Computed values

formula & space group & functional & result \\
\hline
AgTa2S4 & P3m1 & r2SCAN+rVV10 & width of hyperbolic range 0.44 eV; mean interband ε2 from 800 to 2500 nm 1.0 \\
MgGa2Se2S2 & R-3m & r2SCAN+rVV10 & electrons per atom (filled shells, Ga 4s) 1.0; band centre from the valence band top (filled shells, Ga 4s) -7.32 eV; electrons per atom (filled shells, Ga 4p) 1.7; electrons per atom (filled shells, Se 4p) 4.4; band centre from the valence band top (filled shells, Se 4p) -2.76 eV; electrons per atom (filled shells, S 3p) 5.1 \\
Mn2CrO5 & P2/c & r2SCAN+U & electron density of states mass 2.2 m_e; effective density of conduction states at 300 K 8.1e+19 per cm³; distance to the next conduction band of its spin 0.02 eV; distance to the conduction bottom of the other spin 1.37 eV; hole mass 4.3 m_e; hole density of states mass 3.3 m_e \\
TlMnGe2Br8 & P-1, triclinic & HSE06 & computed least direct gap 0.91 eV; computed band gap with spin-orbit coupling 0.80 eV \\
AgHgBrF2 & P21/m, monoclinic & r2SCAN+rVV10 & hole mass (at 9° from [101]) 1.5 m_e; hole mass (along b) 6.4 m_e; hole mass (at 20° from a) 13 m_e \\
BaInAl & Pnma, orthorhombic & r2SCAN & elastic constant (C44) 37.8 GPa; elastic constant (C55) 34.1 GPa; elastic constant (C66) 32.8 GPa \\
Y2NiAlO6 & P21/c, monoclinic & r2SCAN+U & elastic constant (C46) 1.9 GPa \\
Sc5Rh & C2/m, monoclinic & r2SCAN & bulk modulus 68 GPa \\
CaMgZnAl & F-43m, cubic & r2SCAN & nearest neighbours (Ca–Zn) 3.02 Å; nearest neighbours (Mg–Al) 3.02 Å; nearest neighbours (Mg–Zn) 3.02 Å \\
RuS3O9 & Cc, monoclinic & r2SCAN & energy above hull 45 meV/atom; cohesive energy 4.22 eV/atom; density 3.20 g/cm³ \\
NiMn3Cl8 & C222, orthorhombic & r2SCAN+U & volume 23 Å³/atom \\
Sr6IrZn2 & P21/c, monoclinic & r2SCAN & magnetic moment 0.0 μB/atom \\
K4Au6S5 & P-62c, hexagonal & r2SCAN+rVV10 & computed least direct gap with spin-orbit coupling 1.60 eV \\
BaAu2Te2 & I41/amd, tetragonal & HSE06 & computed band gap 1.8 eV \\
C15H14N2O4 & C2/c & r2SCAN+rVV10 & formation energy -0.2 eV/atom \\
ZrRhAu & P63/mmc, hexagonal & r2SCAN & mean interband ε2 from 800 to 2500 nm 32 \\